Simulation summary

Calculations on the initial uptake of Hf(NO3)4 after the inhibitor aniline (100 Pa; a layer with a one-molecule gap in each cell wherever it stays) on bare W(110) vs. amorphous Si₃N₄ (4.3 nm⁻² NH₂, 4.3 nm⁻² NH) (p_precursor = 10 Pa) with transition-state theory on r²SCAN+rVV10 (no better than guessing on published processes) (remark: this method missed its lab check on sticking probabilities; first steps on ideal surfaces, not a film's selectivity; one patch of a glass that a learned potential made; the slab has a lower form; this approach missed its lab check on selectivity; uptake on Si3N4 may be too high; uptake on W(110) may be too high) yield a base-10 logarithm of the uptake rate on W(110) relative to Si₃N₄ at 150 °C of 0.0, a base-10 logarithm of the uptake rate on W(110) relative to Si₃N₄ at 250 °C of 0.7 and a base-10 logarithm of the uptake rate on W(110) relative to Si₃N₄ at 350 °C of 1.7.